Computed values

| Crystal | Symmetry | Method | Bulk modulus B_0 [GPa] |
|---|---|---|---|
| tetragonal U2RuGa8 | P4/mmm | r2SCAN | 101 |
| Nb3SBr6Cl | Cm | r2SCAN+rVV10 | 33 |
| rhombohedral NaAcS2 | R-3m | r2SCAN | 37 |
| D03 Fe3Ni | - | r2SCAN | 187 |